Simulation summary

When the band of the antisymmetric Ru-N stretch of NH2 bonded to two Ru (2 modes per cell) at the reacting site after the step N2H4 → NH2* + NH2* (N2H4 dissociates at its N-N bond) on clean (0001) surface of ruthenium (A_cell = 1.0 nm²) is calculated with r2SCAN+rVV10 (remark: such values missed their lab check in r2SCAN+rVV10; the product may have lower forms), the harmonic wavenumber (intensity-weighted mean) is 334 cm-1 and the harmonic wavenumber with D in place of H is 312 cm-1.